Compound  System  Method  Remark  Result
amorphous HfO2 with 6.7 OH per nm²  reaction O-H* + ZrCl4 → O-ZrCl3* + HCl, 1.19 nm² cell, gas at 10 Pa  transition-state theory on HSE06-D3(BJ)//r2SCAN+rVV10  r2SCAN+rVV10 missed its lab check on sticking probabilities; includes a surface proton's move; one patch of a glass that a learned potential made; with estimated vibrations  log10 of the net turnover frequency in s⁻¹ at 150 °C, neglecting competing reactions 1.7; log10 of the net turnover frequency in s⁻¹ at 250 °C, neglecting competing reactions 3.7; log10 of the net turnover frequency in s⁻¹ at 350 °C, neglecting competing reactions 4.1; log10 of the net turnover frequency in s⁻¹ at 450 °C, neglecting competing reactions 4.1
amorphous Al$_2$O$_3$ surface with an OH density of 7.2 nm⁻²  reaction MoCl5 → MoCl4* + Cl* at a full inhibitor layer of acetic acid (bound by AcOH + OH* → C2H3O2* + H2O; 5.4 per nm²), less one molecule per cell,, surface cell area 1.11 nm², p = 10 Pa  transition-state theory on HSE06-D3(BJ)//r2SCAN+rVV10  not checked against measurements; a structure isn't fully relaxed; from a constrained structure, not a true saddle; one patch of a glass that a learned potential made; the product can fall back, so it assumes a further step that takes 1 s; the reference layer relaxed to a lower form; the slab has a lower form; with estimated vibrations  log10 of the net turnover frequency in s⁻¹ at 250 °C, neglecting competing reactions -26.1; log10 of the net turnover frequency in s⁻¹ at 400 °C, neglecting competing reactions -23.4; log10 of the net turnover frequency in s⁻¹ at 550 °C, neglecting competing reactions -21.6
amorphous SiO$_2$ surface with an OH density of 4.1 nm⁻²  reaction [C4H9O3P]H* + Mo(NtBu)2(NMe2)2 → [C4H9O3P]Mo(NtBu)2(NMe2)* + HNMe2 (Mo(NtBu)2(NMe2)2 = bis(tert-butylimido)bis(dimethylamido)molybdenum) at a full inhibitor layer of butylphosphonic acid (bound by BuPO3H2 + OH* → PC4H10O3* + H2O; 3.4 per nm²), less one molecule per cell,, surface cell area 1.45 nm², p = 10 Pa  transition-state theory on HSE06-D3(BJ)//r2SCAN+rVV10  not checked against measurements; a chelated product may be lower; a lower path may exist; from a constrained structure, not a true saddle; one patch of a glass that a learned potential made; the slab has a lower form; the top may be a constrained point on the way into the layer; with estimated vibrations  log10 of the net turnover frequency in s⁻¹ at 150 °C, neglecting competing reactions -1.4; log10 of the net turnover frequency in s⁻¹ at 250 °C, neglecting competing reactions -2.7; log10 of the net turnover frequency in s⁻¹ at 350 °C, neglecting competing reactions -3.5
a-Si$_3$N$_4$ with 4.3 NH$_2$/nm² and 4.3 NH/nm²  reaction N-H* + Hf(NEtMe)4 → N-Hf(NEtMe)3* + HNEtMe (Hf(NEtMe)4 = tetrakis(ethylmethylamido)hafnium) at a full inhibitor layer of acetylacetone (enol) (bound by Hacac + NH2* → C5H7O2* + NH3; 3.4 per nm²), surface cell area 1.16 nm², p = 10 Pa  transition-state theory on HSE06-D3(BJ)//r2SCAN+rVV10  not checked against measurements; from a constrained structure, not a true saddle; its edge-sharing tetrahedra may be unusually reactive; one patch of a glass that a learned potential made; the final products' energy is unknown; the slab has a lower form; with estimated vibrations  log10 of the net turnover frequency in s⁻¹ at 150 °C, neglecting competing reactions -90.5; log10 of the net turnover frequency in s⁻¹ at 250 °C, neglecting competing reactions -74.1; log10 of the net turnover frequency in s⁻¹ at 350 °C, neglecting competing reactions -63.0